First-principles data

C₂H₆Cl₅TaTe (Cmc2₁), [010], [001] shear strain component = +1.8% by vdW-DF3-opt2 -> computed band gap 1.84 eV
Cu₄SnPbS₄Se₂ (Cm) by PET-MAD-S 1.6 (machine-learned potential) -> bulk modulus 64 GPa